Computed values

monoclinic Co$_{3}$Cr$_{3}$Te$_{2}$O$_{16}$ in No. 8 by r²SCAN+U -> valence-band effective DOS at 300 K 1.9e+20 per cm³, energy separation to the next valence band of the same spin 0.08 eV, magnitude of the VBM offset between spin channels 0.61 eV
CrF<sub>8</sub>K<sub>2</sub>Rb in No. 10 by r²SCAN+U -> valence-band effective DOS at 300 K 1.8e+21 per cm³, energy separation to the next valence band of the same spin 0.00 eV, magnitude of the VBM offset between spin channels 1.28 eV